Task: estimate the LAK result for SnC (P6$_3$mc, hexagonal).
Answer: electron effective mass m* 0.12 m_0

Task: estimate the PET-OMat-S (machine-learned potential) result for PtCoNi$_2$Ge$_2$Si$_2$ (Pm, monoclinic).
Answer: lowest q = 0 optical phonon frequency ν$_{opt}$ (minus sign if imaginary) 104.6 cm-1

Task: estimate the DFT (r2SCAN) result for SrTeO3 (P21/m) (on the lattice of BaTeO3).
Answer: calculated band-gap energy 2.83 eV

Q: What does GFN1-xTB (tight binding) give for wurtzite SiC (-1.5% uniaxial deformation along [11-20])?
A: The strain energy is 2.850 meV per atom and the axial stress under uniaxial loading (tensile positive) is -5.384 GPa.